DFT results

| crystal | space group | system | functional | density of states within about 0.4 eV of the Fermi level [states/eV per atom] |
|---|---|---|---|---|
| ThCr2Si2-type BaRu2As2 | I4/mmm | neutral Ru vacancy, 25-atom cell | GGA-PBE | 0.482 |
| tetragonal ordered Pt2Si0.75Ge0.25 | I4/mmm, no. 139 | - | GGA-PBE | 0.269 |